Simulation summary

An interstitial Mo atom (Mo_i) in ordered Ge0.25Si0.75 (space group #115) (atomically ordered alloy) was studied in HSE06, where its distance from the Mo atom to its nearest neighbour, Si (charge 0) equals 2.43 Å.